Simulation summary

According to DFT-PBE, ZnBe4Mn (F-43m, no. 216) has a magnetic moment of 0.4 μB/atom.
At the DFT (r2SCAN) level, Ba2ZnN2 (I4/mmm) shows a magnetic moment of 0.0 μB/atom.
At the DFT (r2SCAN) level, K3As11 (C2, no. 5) shows a magnetic moment of 0.0 μB/atom.
According to DFT (r2SCAN), Ga2SrTe4 (I422, no. 97) has a magnetic moment of 0.0 μB/atom.
At the r2SCAN+rVV10 level, InBa3O3N (Pmn21, no. 31) shows a magnetic moment of 0.0 μB/atom.
At the DFT (r2SCAN) level, Co2GdSi2 (I4/mmm, no. 139) shows a magnetic moment of 0.0 μB/atom.
According to r2SCAN+rVV10, PaThCsSe5 (Amm2, no. 38) has a magnetic moment of 0.0 μB/atom.
According to r2SCANh, AlGaP2 (Pmc21, no. 26) has a magnetic moment of 0.0 μB/atom.